Simulation summary

Q: What does r²SCAN+rVV10 give for the reaction B-N + H2 → B-H + H-N of one molecule with one B-N bond in amorphous SiBCN with 8 at.% H (Si28B24N54C8H10 model) (at one 1.55 Å bond picked for a low transition state, with the attacked B bonded to 3 N, and the leaving N to 2 B and 1 Si at angles of 105° and 118° to the bond, with the molecule beside it, before it reacts) (remark: the glass is a bond-switching model)?
A: The distance of the departing nitrogen atom from the attacked boron atom is 1.55 Å, the B–H attack distance (target atom to the attacking atom of the molecule) is 6.09 Å, the distance between the attacking H of the molecule and the transferred H is 0.75 Å and the separation between the departing nitrogen and the hydrogen being transferred is 5.99 Å.

Q: What does r²SCAN+rVV10 give for the reaction B-N + HF → B-F + H-N of one molecule with one B-N bond in amorphous BN with sp² bonding (in the product state for one representative 1.46 Å B–N bond, attacked B initially coordinated by 3 N, leaving N by 3 B at 121° and 129° to that bond) (remark: the glass is a bond-switching model)?
A: The distance of the departing nitrogen atom from the attacked boron atom is 2.31 Å, the distance of the molecule's fluorine atom from the attacked boron atom is 1.35 Å, the F(molecule)–H(transferred) distance is 2.04 Å and the separation between the departing nitrogen and the hydrogen being transferred is 1.01 Å.